{"formula": "LaGa3Al", "sg": "I4mm", "xc": "r2SCAN meta-GGA", "cell volume per atom [Å³ per atom]": 21}
{"formula": "Al2SbBi", "sg": "P-4m2", "xc": "DFT-LDA", "cell volume per atom [Å³ per atom]": 30}
{"formula": "FeVF6", "sg": "Fm-3m", "case": "constrained to the FeNbF6 lattice", "xc": "DFT-LDA", "remark": "doubtful: the cells may be in different spin or electronic states, so their differences needn't come from the stated change", "near-Fermi-level density of states (DOS, window half-width ≈ 0.2 eV) [states/eV per atom]": 1.586, "spin polarization near the Fermi level [%]": 30.28}
{"formula": "SbGaTe3", "sg": "P2_1/m", "xc": "HSE06+D3(BJ)", "electron band mass [m₀]": 0.11}